Calculated properties

compound & symmetry & theory & energy above the convex hull [meV/atom] & cohesive energy (E_coh) [eV per atom] & density ρ [g/cc] & spin-orbit-corrected formation energy per atom [eV per atom] \\
\hline
Br6NpSr & R-3 & r2SCAN+rVV10 & 5 & 3.87 & 4.78 & -1.898 \\